Simulation summary

Hf₂VCo₃ in R3̄m by r2SCAN → modulus of rigidity (G) 90 GPa, Young modulus 236 GPa
Mn₂FeGaAl₂ in C2/m by r2SCAN → cell volume per atom 13.6 Å³ per atom
CaLu3BiSi3O13 in P-3, (0001) surface by G0W0@r2SCAN, with the vacuum from r2SCAN → G0W0 ionization potential 7.30 eV, G0W0 electron affinity 1.00 eV
Mo₃O₈ in P2₁/m by r2SCAN+U → cell volume per atom 13.9 Å³ per atom
HfGeS in P4/nmm, (001) surface, slab: large by the study of adsorption in BEEF-vdW (on RPBE's structures) → σ_BEEF-vdW(ΔE_ads(H)) 0.11 eV
YBeSiN₃ in Cc by HSE06 → theoretical smallest direct gap 3.07 eV, theoretical SOC-corrected band gap 2.83 eV
Al₈O₇Cl₈ in Cmm2 by rev-vdW-DF2 → density 2.84 g/cm^3
ScCrTa₂O₈ in Imm2 by HSE06 → theoretical smallest direct gap 3.92 eV, density 7.17 g/cm^3, decomposition energy ΔEd (compound minus competing phases) 23 meV atom⁻¹
ZnAs₂O₄(110) slab in P4₂/mbc by r2SCAN → ionization potential 6.34 eV
Mg₁₀Sb₂Te₇ in C2 by r2SCAN+rVV10 → heat of formation -0.85 eV per atom
Li₃TaSe₄ in P4̄3m by the study of doping limits (r2SCAN+rVV10, against HSE06's band edges) → p-type pinning level E_pin − E_VBM 1.03 eV, E_CBM − E_pin for n-type doping 0.94 eV, doping limit (lesser of n-type and p-type) 0.94 eV
ordered CdTe₀.₅Se₀.₅ in P3m1 by HSE06 → theoretical smallest direct gap 1.07 eV, theoretical SOC-corrected band gap 0.78 eV
Sr₂Pt₂Al in P2₁/c by r2SCAN → modulus of rigidity (G) 32 GPa, Young modulus 84 GPa
ordered Ge₀.₇₅Si₀.₂₅O₂ in P2₁/c by HSEsol → heat of formation -2.08 eV per atom
CaNb2Ir2 in I4/mmm, (001) surface by r2SCAN → work function Φ 3.12 eV
AuVO₃ in Pbcm by r2SCAN → modulus of rigidity (G) 10 GPa, Young modulus 25 GPa
Ti₂Mo₂GaC₃(101̄0) slab in P6₃/mmc by r2SCAN → γ_surf 2.10 J/m²
Bi₂(SO₄)₃ in C2/c by HSE06 → theoretical smallest direct gap 6.05 eV
SrCa₂Pb₄S₇ in P1 by derived from a search for surface states (r2SCAN+rVV10) (remark: may differ on a face or cut of like energy) → surface band gap as a percentage of the bulk gap at the semi-local level 100 %
CsSc3ZrS6 in P21/m by r2SCAN → modulus of rigidity (G) 22 GPa, Young modulus 56 GPa
ErPt₂Al₃(213̄0) slab in P6/mmm by r2SCAN → γ_surf 1.75 J/m²
ScTiNb2C3N in R3m by r2SCAN → modulus of rigidity (G) 199 GPa, Young modulus 480 GPa
CaTi₂O₅ in Pmmn by r2SCAN → magnetic moment per atom 0.00 Bohr magnetons per atom
Sr3In2O6 in R-3c by r2SCAN → modulus of rigidity (G) 54 GPa, Young modulus 138 GPa
SmPd6Ge4 in P-6m2 by r2SCAN → compression modulus 151 GPa
Pd2Te3 in R-3c, (01-12) surface, slab: large by RPBE → H adsorption energy (RPBE) 0.37 eV, ΔE_OOH* (RPBE) 4.31 eV, E_ads(H) − E_ads(OOH) (RPBE) -3.94 eV
BaPbS₂(001) slab in I4₁/amd by r2SCAN+rVV10 → γ_surf 0.39 J/m²
Heusler Pd₂HfAl(331) slab in Fm3̄m by r2SCAN → γ_surf 1.73 J/m²
ReCoB4 in Pmma by PBEsol → heat of formation -0.28 eV per atom
ZrRhIr₂Au₂ in C2/m by r2SCAN → cell volume per atom 16.1 Å³ per atom
BaCa₂Ru₂O₇(111) slab in Cmc2₁ by r2SCAN+rVV10 → γ_surf 1.29 J/m²
CaZnPbAs2 in P-3m1 by rev-vdW-DF2 → heat of formation -0.61 eV per atom